Computed values

| Crystal | Case | Theory | Remark | Δ$_r$H(298 K) [eV] |
|---|---|---|---|---|
| reaction RuH2(PF3)4(g) + AlH(CH3)2(g) → RuAl(s) + 4 PF3(g) + 1/2 H2(g) + 2 CH4(g) | - | CCSD(T) with measured sublimation enthalpies and rev-vdW-DF2's formation energy of the solid | - | -0.55 |
| TiSi(s) formation via Ti(C$_6$H$_6$)$_2$(g) + 1/3 Si$_3$H$_8$(g) → TiSi(s) + 2 C$_6$H$_6$(g) + 4/3 H$_2$(g) | - | ωB97M(2) with measured sublimation enthalpies and rev-vdW-DF2's formation energy of the solid | the same calculation in ωB97M-V missed its lab check | -1.87 |
| reaction Rh(cod)Cp(g) + 5/18 (CH3)3CNH2(g) → Rh(s) + cod(g) + 35/18 CH3CCH(g) + 5/18 HCN(g) | cod: 1,5-cyclooctadiene | ωB97M-V with measured sublimation enthalpies | this method missed its lab check | 3.01 |
| reaction Mo(C6H6)2(g) + 2 SiH3N(CH3)2(g) → MoSi2(s) + C6H6(g) + 2 CH3NCH2(g) + 3 C2H2(g) + 4 H2(g) | - | CCSD(T) with measured sublimation enthalpies and rev-vdW-DF2's formation energy of the solid | - | 5.36 |
| reaction Ni(acac)2(g) + 6 NH3(g) → Ni(s) + 6 HCN(g) + 4 CO(g) + 13 H2(g) | acac: acetylacetonate | ωB97M-V with measured sublimation enthalpies | this method missed its lab check | 15.00 |
| CoH(PF$_3$)$_4$(g) + 4 N$_2$O(g) → Co(s) + 4 POF$_3$(g) + 1/2 H$_2$(g) + 4 N$_2$(g) | - | ωB97M(2) with measured sublimation enthalpies | the same calculation in ωB97M-V missed its lab check | -11.31 |
| the reaction Pt(PF3)4(g) + 4 O3(g) → Pt(s) + 4 POF3(g) + 4 O2(g) | - | ωB97M-V with measured sublimation enthalpies | this method missed its lab check | -17.72 |
| reaction WBr5(g) + 15/17 (CH3)3CNH2(g) → W(s) + 20/17 CH3CCH(g) + 0.4412 N2(g) + 5 HBr(g) | - | CCSD(T) with measured sublimation enthalpies | - | 3.63 |
| reaction 1/2 [Cu(Me-amd)]2(g) + [Al(CH3)2Cl]2(g) → Cu(s) + Al(Me-amd)Cl2(g) + Al(CH3)3(g) + CH3(g) | Me-amd: N,N'-dimethylacetamidinate | ωB97M(2) with measured sublimation enthalpies | the same calculation in ωB97M-V missed its lab check | 1.42 |
| 1:3 reaction of gaseous TiI4 and SiH3CH3 yielding one formula unit of solid TiSi2 plus SiI4(g), 3 H2(g) and 3 CH4(g) | - | CCSD(T) with measured sublimation enthalpies and rev-vdW-DF2's formation energy of the solid | - | -1.36 |
| reaction Ir(C2H4)2Cp(g) + 16/5 N2H4(g) → Ir(s) + 32/5 HCN(g) + 9/2 H2(g) + 13/5 CH4(g) | - | CCSD(T) with measured sublimation enthalpies | - | 1.24 |
| reaction W(CH3)6(g) + 2 SiH3CH3(g) → WSi2(s) + C2H6(g) + 6 CH4(g) | - | CCSD(T) with measured sublimation enthalpies and rev-vdW-DF2's formation energy of the solid | - | -8.63 |